1. Hg4Zn4Se5S3 [P1]: LDA energy of mixing from HgZnS2 and HgZnSe2 in the Pna21 structure 1.315 meV/atom